First-principles data

According to RPBE + dilute-defect thermodynamics, a silicon-site vacancy (V_Si) in zirconium monosilicide (Cmcm) (remark: the same calculation in r2SCAN missed its lab check on diffusion in compounds) has an effective formation energy at 300 °C in the stoichiometric crystal of 2.10 eV, an apparent defect formation energy at 300 °C, 0.2 at.% excess Si of 3.54 eV and an apparent defect formation energy at 300 °C, 0.2 at.% excess Zr of 0.00 eV.
According to HSE06-D3(BJ)//r2SCAN+rVV10, the reaction N-H* + Ru(EtCp)(dmpd) → N-Ru(EtCp)* + Hdmpd (first ligand exchange; dmpd = 2,4-dimethylpentadienyl) on β-Si3N4(0001) with 6.0 surface NH2 and 6.0 surface NH species per square nanometre (1.50 nm² supercell) (remark: r2SCAN+rVV10 missed its lab check on barriers) has an activation energy from the adsorbed state of 1.96 eV, a transition-state energy relative to the separated reactants of 1.16 eV, a barrier for the back reaction of the adsorbed products of 0.47 eV and an energetic span δE, max(E_j − E_i) with state j after state i, desorption included of 1.97 eV.